First-principles data

[PBE] Sc2AlGaN4 (#2), P-1 configuration, 80% heteroatomic pairs: bulk modulus = 201 GPa
[PET-OMAD-S (machine-learned potential)] InGa5P6 (#156): bulk modulus = 75 GPa